DFT (PBEsol) run on CaGa (space group Cmcm), (100) surface, 3.9 Å film finished: mean distance to the nearest neighbour = 2.758 Å, distance between the film's outermost nuclei = 2.478 Å, shortest distance between two atoms = 2.544 Å
DFT (PBE) run on eta-AuSn4 (space group Ccce, no. 68), (1 1 0)-oriented surface, film thickness 8.7 Å finished: mean distance to the nearest neighbour = 2.846 Å, distance between the film's outermost nuclei = 7.550 Å, shortest distance between two atoms = 2.802 Å